Calculated properties

Task: estimate the rev-vdW-DF2 result for MoSi2C3 (space group P63mc).
Answer: mean density of states in a window of roughly ±0.4 eV centred on EF 0.314 states/eV per atom